Computed values

Li2HgSiSe4 (space group I-4) by r2SCAN (remark: doubtful) -> hole effective mass (harmonic mean over directions) 1.176 m_0